First-principles data

Formula	Symmetry	System	Functional	Remark	Result
aluminium nitride	-	S atom occupying a N lattice site, total magnetic moment 0 μB for q = +1 and 1 μB for q = 0	DD-r2SCAN	from an extrapolated curve; such barriers missed their lab check, and real ones can be far lower	ΔE_b for electron capture, q = +1 (classical, from potential energy curves along the configuration coordinate) 0.04 eV; E_b (Marcus), electron capture, q = +1 0.05 eV
gallium mononitride	-	F-Li pair (F_i–Li_Ga), total magnetic moment 0 μB for q = -1 and 1 μB for q = -2	DD-r2SCAN	a lower electronic state was found; one vibration describes it poorly; such barriers missed their lab check, and real ones can be far lower	ΔE_b for electron capture, q = -1 (classical, from potential energy curves along the configuration coordinate) 0.45 eV; E_b,p (classical, CC diagram, q = -2 before capture) 0.01 eV
monoclinic zirconium(IV) oxide	-	N atom occupying an O lattice site, on O bonded to 3 Zr at 2.09 Å on average, magnetization 1 μB per cell at charge +2 and 0 μB per cell at charge +1, not the lowest-energy form at charge +2	HSE06 hybrid DFT	one charge is never the lowest (negative U); the host also self-traps holes; such barriers missed their lab check, and real ones can be far lower	E_b,p (classical, CC diagram, q = +1 before capture) 0.03 eV; Marcus-theory energy barrier to hole capture, initial charge +1 0.03 eV
α-Al2O3	R-3c	W on Al's site, net spin 2 μB at charge -1 and 1 μB at charge -2	DD-r2SCAN	one charge is never the lowest (negative U); a lower state was found; such barriers missed their lab check, and real ones can be far lower	ΔE_b for electron capture, q = -1 (classical, from potential energy curves along the configuration coordinate) 0.06 eV
anatase titanium(IV) oxide	-	Mg atom occupying a Ti lattice site, total magnetic moment 2 μB for q = +2 and 1 μB for q = +1	HSE06 hybrid DFT	the same atoms are lower as another defect; the carrier changes its orbital on the way; the host also self-traps holes; from an extrapolated curve; such barriers missed their lab check, and real ones can be far lower	E_b,p (classical, CC diagram, q = +1 before capture) 0.09 eV
zinc-blende boron monoarsenide	-	Cu atom occupying a B lattice site, total magnetic moment 1 μB for q = -1 and 0 μB for q = -2	r2SCAN meta-GGA	such barriers missed their lab check, and real ones can be far lower	ΔE_b for electron capture, q = -1 (classical, from potential energy curves along the configuration coordinate) 0.75 eV; E_b (Marcus), electron capture, q = -1 0.80 eV; Marcus-theory energy barrier to hole capture, initial charge -2 1.80 eV
zinc-blende Si0.5Ge0.5	-	O-vacancy pair (O_i–V_Si), ordered alloy, total magnetic moment 0 μB for q = 0 and 1 μB for q = -1	HSE06 hybrid DFT	the same atoms are lower as another defect; from an extrapolated curve; such barriers missed their lab check, and real ones can be far lower	ΔE_b for electron capture, q = 0 (classical, from potential energy curves along the configuration coordinate) 0.35 eV
InGaZnO4	P2/m	Hf on In's site next to W on In's site, with its cations ordered, on the In site with 6 O neighbours at a mean 2.19 Å and the In site with 6 O neighbours at a mean 2.19 Å, net spin 1 μB at charge +3 and 2 μB at charge +2, in a metastable form at charge +2	HISS	the pair isn't bound at some charges; from an extrapolated curve; such barriers missed their lab check, and real ones can be far lower	E_b,p (classical, CC diagram, q = +2 before capture) 0.94 eV
cubic yttrium sesquioxide	-	Ni atom occupying an Y lattice site, at the Y site with 6 O neighbors (average distance 2.28 Å), spin moment 1 μB in the 0 charge state and 2 μB in the -1 charge state	r2SCAN meta-GGA	the carrier changes its orbital on the way; such barriers missed their lab check, and real ones can be far lower	ΔE_b for electron capture, q = 0 (classical, from potential energy curves along the configuration coordinate) 0.98 eV; E_b (Marcus), electron capture, q = 0 1.23 eV
gallium monoarsenide	-	vacancy-O pair (V_Ga–O_As), total magnetic moment 2 μB for q = 0 and 1 μB for q = -1	HISS	the carrier changes its orbital on the way; from an extrapolated curve; such barriers missed their lab check, and real ones can be far lower	ΔE_b for electron capture, q = 0 (classical, from potential energy curves along the configuration coordinate) 0.64 eV; E_b,p (classical, CC diagram, q = -1 before capture) 0.05 eV
α-quartz SiO2	P3221	F on O's site next to a vacancy of O, net spin 1 μB at charge 0 and 0 μB at charge -1, in a metastable form at charge 0	HSE06 hybrid DFT	it has rearranged away from the named sites; one vibration describes it poorly; from an extrapolated curve; such barriers missed their lab check, and real ones can be far lower	E_b,p (classical, CC diagram, q = -1 before capture) 1.04 eV
beta-carborundum	-	Cl atom occupying a C lattice site, total magnetic moment 1 μB for q = +2 and 0 μB for q = +1	HISS	such barriers missed their lab check, and real ones can be far lower	ΔE_b for electron capture, q = +2 (classical, from potential energy curves along the configuration coordinate) 0.29 eV; E_b (Marcus), electron capture, q = +2 0.27 eV